First-principles data

[r²SCAN+rVV10] clean Mo(110), C atom (in CH3; bonded to 3 H, and to 3 Mo of the surface) of the adsorbed product of the step GaMe3 → GaMe2* + Me*, adsorption density 0.89 nm⁻² (remark: the product may have lower forms): shortest bond length C-H = 1.11 Å, longest bond length C-H = 1.12 Å, shortest bond length C-Mo (to the surface) = 2.31 Å, longest bond length C-Mo (to the surface) = 2.42 Å, height above the adsorbate-free surface's top heavy atom = 1.8 Å
[r²SCAN+rVV10] amorphous SiO2 with 4.1 OH per nm², C atom (in CH2O; bonded to 2 H and O, and to O of the surface) of reacted HCHO (inserted into a surface Si-O bond), coverage 0.69 per nm² (remark: one small patch, and a learned potential made the glass; the surface is metastable, as it has a lower form; other products may be lower): shortest bond length C-H = 1.09 Å, longest bond length C-H = 1.10 Å, bond length C-O = 1.39 Å, bond length C-O (to the surface) = 1.42 Å, height above the adsorbate-free surface's top heavy atom = -1.1 Å
[r²SCAN+rVV10] hydroxylated m-HfO2(-111) slab with 2.3 singly coordinated and 2.3 bridge-bonded OH groups per nm² of surface, C atom (in C6H15HfN2; bonded to 3 H and C; C-C 1.53 Å) of the adsorbed product of the step O-Hf(NEtMe)3* → O-Hf(NEtMe)(NMeCHMe)* + HNEtMe (earlier: Hf(NEtMe)4 binds at O-H and loses NEtMe as HNEtMe), adsorption density 0.76 nm⁻² (remark: the product may have lower forms): shortest bond length C-H = 1.09 Å, longest bond length C-H = 1.10 Å, height above the adsorbate-free surface's top heavy atom = 2.5 Å
[r²SCAN+rVV10] bare RuAl (110) substrate, C atom (in CH3; bonded to 3 H, and to 2 Ru of the surface) of reacted SiMe3Cl (split into C2H6Si (on Ru), CH3 (on Ru) and Cl (on Al and Ru)), adsorption density 1.00 nm⁻² (remark: other products may be lower): shortest bond length C-H = 1.09 Å, longest bond length C-H = 1.18 Å, shortest bond length C-Ru (to the surface) = 2.20 Å, longest bond length C-Ru (to the surface) = 2.35 Å, height above the adsorbate-free surface's top heavy atom = 1.9 Å
[r²SCAN+rVV10] clean Ru(0001), C atom (bonded to 2 H, O and C) of intact adsorbed SiMe3(OEt), adsorption density 0.99 nm⁻² (remark: at best metastable, as a reacted form is lower): shortest bond length C-H = 1.10 Å, longest bond length C-H = 1.11 Å, bond length C-O = 1.44 Å, bond length C-C = 1.50 Å, height above the adsorbate-free surface's top heavy atom = 2.9 Å